When substitutional Li on the Ti site in amorphous TiSi (unweighted average over sites) is calculated with PBEsol on r2SCAN geometries (remark: not checked against measurements; a learned potential made the glass; sites were chosen for an easy hop of the host's atom), the dopant–vacancy pair binding energy, adjacent Ti vacancy, positive if attractive is -0.05 eV and the energy barrier for hopping into an adjacent Ti vacancy is 0.31 eV.